Simulation summary

We ran rev-vdW-DF2//r²SCAN+rVV10 on the etch step (*NH)2(*O)SiF + HF(g) → (*NH)2SiF2 + *OH (HF breaking the Si-O back bond; NH in place of two of the site's O neighbours) on hydroxylated (101) face of α-cristobalite (SiO₂) bearing 4.9 Q³ silanols per nm² (1.63 nm² cell) (remark: not checked against measurements) and found that its pre-reaction adsorption energy (negative = favorable) is -0.63 eV, its E(product) − E(separated reactants) is -0.11 eV and its reaction energy from separated reactants to product at the most favorable site found is -0.17 eV. When the He–Pt pair (neutral atoms, isolated) (lowest electronic state found, positive if the Pt end is positive) is calculated with scalar-relativistic r²SCAN, the dipole moment μ at an interatomic distance of 2.4 Å is -0.56 D and the dipole moment μ at an interatomic distance of 2.6 Å is -0.37 D. We ran r²SCAN+rVV10 on the reaction SiCl2(g) → SiCl2* (addition to dangling bonds; the Si atom bridges the two sites) at an atom of a step's edge and a top atom bonded to it (bare C and bare Si) on stepped (0001) surface of 4H-SiC (bilayer step height), all other surface sites capped by H (2.62 nm² cell) and found that its new Si-C bond length in the product is 1.90 Å and its interatomic distance of the newly created Si-Si bond in the reaction product is 2.26 Å. When a freestanding (101)-oriented Hf₀.₅Zr₀.₅O₂ thin film 8 cation layers thick, cut from the ferroelectric orthorhombic Pca2_1 phase (polar axis c, Hf and Zr in alternate planes, at -3% biaxial strain, bare, faces named by its polarization as cut) is calculated with r²SCAN+rVV10 (remark: not checked against measurements; the film left that phase as it relaxed, and what it became depends on the search; the k-mesh can miss a band edge), the ionization potential E_vac − E_VBM at the positively polarized surface is 6.12 eV, the IE of the P⁻ face is 6.30 eV, the Eea (positively polarised face) is 2.67 eV, the electron affinity of the negative polar surface is 2.86 eV and the computed VBM–CBM gap (counting any surface states) is 3.5 eV. We ran HSE06 on r²SCAN geometries on an O atom (bonded to 3 In and 1 Ga; 2.52 Å from the defect) at an O vacancy holding one H (charge -1; as H on metal; the missing O was bonded to 2 In and 1 Ga; nearest metals Ga at 1.7 Å, In at 1.8 Å, In at 2.2 Å, Ga at 3.3 Å and Zn at 3.5 Å) in amorphous InGaZnO₄ quenched at 3 K/ps (remark: such values missed their lab check; a learned potential made the glass; it may ionize in a larger cell; metals trap two of the electrons, and in HSE06 such forms are almost never as stable as charge +1) and found that its ¹⁷O C_Q is 4.15 MHz. When an O atom (neighbours Ga at 1.87 Å (which has 4 O), In at 2.10 Å (4 O), In at 2.25 Å (6 O); 3.1 Å from the defect) at an O vacancy holding one H (charge 0; as H on metal; the missing O was bonded to 2 In, 1 Ga and 1 Zn; nearest metals In at 1.9 Å, In at 2.0 Å, In at 2.6 Å, In at 2.8 Å and Ga at 3.4 Å) in amorphous In-Ga-Zn-O (In:Ga:Zn = 2:3:1) is calculated with HSE06 on r²SCAN geometries (remark: not checked against measurements; a learned potential made the glass; this form is never the stable one in HSE06), the ¹⁷O a_iso is -75.0 MHz, the principal ¹⁷O HFCC (smallest in magnitude) is -58.0 MHz, the principal ¹⁷O HFCC (middle in magnitude) is -58.0 MHz and the largest-magnitude principal value of the ¹⁷O hyperfine tensor is -107 MHz. When the second intermediate formed during Si–N scission of SiF₃-NHSiH₃ (Si3N4 cluster model) by aqueous NH₃ (3 further explicit waters, etchant at 1 mol/L, associative path; at this point: adduct) is calculated with ωB97M-V/SMD//B3LYP-D4, the Wiberg bond index (WBI) for the Si-N bond to the departing group is 0.44, the intrinsic atomic orbital (IAO) charge on the Si center is 2.00 e, the IAO charge on the leaving N is -0.95 e and the Si-O Wiberg bond order (new bond) is 0.76. When the reaction Ru(tmm)(CO)3 → Ru(tmm)(CO)2* + CO* (Ru(tmm)(CO)3 = tricarbonyl(trimethylenemethane)ruthenium) at a full inhibitor layer of trichloro(propyl)silane (bound by Si(nPr)Cl3 → SiC3H7Cl* + 2 Cl*; 1.3 per nm²) on bare Ru(0001) (1.57 nm² cell, gas at 10 Pa) is calculated with transition-state theory on optB88-vdW//r²SCAN+rVV10 (remark: not checked against measurements; a higher saddle may lie on the way; the inhibitors move aside, over an unknown barrier; with estimated vibrations), the log10 of the backward rate constant (s⁻¹) at 250 °C is 9.5 and the log10 of the reactive sticking probability at 250 °C is 0.0. When the reaction Ti(N(CH3)2)2(HCl)(NH2)Cl* → Ti(N(CH3)2)2(NH2)Cl* + HCl* on N/Ti-terminated TiN(100) is calculated with harmonic transition-state theory on RPBE//rev-vdW-DF2 (remark: freeing the products takes more than this barrier; only an estimate, as no saddle converged; a reactant or product has no intact minimum), the log10(k1/s⁻¹), forward step, T = 200 °C is 13.0, the log10(k1/s⁻¹), forward step, T = 300 °C is 13.1 and the log10(k1/s⁻¹), forward step, T = 400 °C is 13.1. When the point defect C_{N} in wurtzite AlN (space group P6₃mc) (charge +2, spin 1/2, about Cs symmetry, nucleus: Al with 4 N at 1.86 to 2.01 Å, 3.02 Å from the atom with the most spin, mean of 2 alike) is calculated with HSE06 (remark: this charge is never the stable one; the ground state is unsure), the ²⁷Al quadrupolar coupling constant is 10.5 MHz, the EFG asymmetry (Vxx − Vyy)/Vzz is 0.40, the Voronoi spin population of the atom is 0.013 electrons, the s-orbital spin population in the atom's PAW sphere is 0.003 electrons, the site-projected net spin of p character (PAW sphere) is 0.006 electrons and the d-orbital spin population in the atom's PAW sphere is 0.002 electrons. We ran rev-vdW-DF2 on decomposition of adsorbed Al(C₂H₅)₂I to adsorbed Al(C₂H₅)I and adsorbed C₂H₅ on Al/Sc-terminated Al₃Sc(111) and found that its d(Al–C) at the transition state for the bond being cleaved is 2.70 Å, its modulus of the imaginary harmonic frequency of the transition structure on a rigid slab is 112 cm-1, its q_ads(TS), net Bader charge is -1.17 e and its ΔZPE‡ (forward) is -0.02 eV. When halite-type AlN with boron replacing 2.08% of the host cations (stress-free, one quasi-random Al47BN48 cell) is calculated with r²SCAN+rVV10 (remark: not checked against measurements), the cell length a is 4.036 Å. When Rh(NH₃) → Rh + NH₃ (gas phase) is calculated with B2GP-PLYP-D3(BJ)//ωB97X-D3(BJ) (remark: not checked against measurements; a ground state's spin is unsure; an atom's spin-orbit lowering may be too small), the bond dissociation energy at 0 K is 0.88 eV. We ran ωB97X-D3(BJ) on gaseous SiMe3(iPr)⁺ (doublet, cation of: isopropyltrimethylsilane) and found that its zero-point energy EZP is 5.533 eV. When gaseous SrBr⁺ (singlet, cation of: strontium monobromide) is calculated with ωB97X-D3(BJ), the zero-point energy EZP is 0.018 eV and the harmonic vibrational wavenumber is 290 cm-1. When [In(C₄H₄O₆)(H₂O)₄]⁺ = [In(C₄H₄O₆)(OH)(H₂O)₂] + H₂O + H⁺ (aqueous) (ligand, in any protonation state: L-tartrate) is calculated with ωB97M-V/C-PCM//B3LYP-D4 with no outer waters and a literature proton hydration energy (remark: the same calculation in ωB97M-V/SMD missed its lab check), the acid dissociation constant (pKa) at 25 °C is -3.9. When gaseous Ti(O)H2 (name: dihydridooxotitanium) is calculated with ωB97X-D3(BJ), the Ti–O distance is 1.580 Å, the r(Ti-H) (center to ligand) is 1.723 Å, the hydrogen–titanium–hydrogen angle is 118 degrees and the bond angle ∠(H–Ti–O) is 109 degrees. When the reaction Si-H + NH3 → Si-NH2 + H2 of one molecule with one Si-H bond in hydrogenated amorphous silicon carbonitride (SiCN:H) with 21% H (modelled as Si46N32C26H28) (at one 1.49 Å bond picked for a low transition state, with the attacked Si bonded to 1 H and 3 C, and the leaving H to 1 Si) is calculated with rev-vdW-DF2 on r²SCAN+rVV10 geometries (remark: barely checked against measurements; the glass is a bond-switching model; other bonds change too; this glass's gap and easiest reactions may be those of defects; probably about 0.2 eV too low, to judge by coupled cluster on molecules; the highest of 2 saddles), the saddle-point energy (isolated molecule + pristine glass taken as zero) is 0.95 eV and the energy barrier relative to the most stable pre-reaction complex at the bond is 1.28 eV. When C40 TaSi₂ is calculated with r2SCAN, the cell length a is 4.7767 Å and the unit cell dimension c is 6.5566 Å. Measurements on it find a = 4.784, c = 6.57 Å (hexagonal). We ran HSE06 on N on O's site in anatase TiO2 (space group I41/amd) (charge 0, spin 1/2, about C2v symmetry, nucleus: N with 3 Ti at 1.98 to 2.07 Å, part of the defect and with the most spin) (remark: this charge is never the stable one) and found that its ¹⁴N isotropic hyperfine coupling constant is 19.5 MHz, its ¹⁴N anisotropic hyperfine constant b (A∥ = a + 2b) is 35.9 MHz, its ¹⁴N quadrupole coupling constant e²qQ/h is 5.87 MHz, its EFG asymmetry (Vxx − Vyy)/Vzz is 0.04, its Voronoi spin population of the atom is 0.840 electrons and its s-orbital spin population in the atom's PAW sphere is 0.017 electrons. When electron-impact ion-pair formation from gas-phase CHFI₂ giving CHI₂⁺ and F⁻ is calculated with B2GP-PLYP-D3(BJ)//ωB97X-D3(BJ) (remark: not checked against measurements), the thermochemical onset at 0 K is 8.68 eV. When SiClI₃ adsorbed on Si-terminated PtSi(011) (axes b < a < c) is calculated with rev-vdW-DF2 (remark: this method missed its lab check on binding energies; a pose with a barely broken bond is lower; some starts fell apart, so it may be short-lived), the ΔG_ads (harmonic approximation, 200 °C, 10 Pa) is 0.65 eV, the ΔG_ads (harmonic approximation, 300 °C, 10 Pa) is 0.92 eV and the ΔG_ads (harmonic approximation, 400 °C, 10 Pa) is 1.18 eV. When Co on Al's site in α-AlF3 (space group R-3c) is calculated with r2SCAN, the Q_Bader(Co), q = 0 is 2.03 e and the Q_Bader(Co), q = -1 is 1.57 e. We ran LAK on r²SCAN geometries on an O atom (bonded to 2 In and 2 Zn; 3.31 Å from the defect) at interstitial H (charge -1; as H on metal; nearest metals In at 1.8 Å, Zn at 1.9 Å, In at 2.7 Å, Zn at 2.8 Å and Zn at 3.6 Å) in amorphous In-Ga-Zn-O (In:Ga:Zn = 5:1:3) (remark: such values missed their lab check; a learned potential made the glass; usually not the lowest form at this charge) and found that its ¹⁷O C_Q is -1.66 MHz.